double perovskite Ba2ZnMoO6 (at 16 GPa) was studied in HSE06@PBE, where its computed min. direct gap equals 4.277 eV.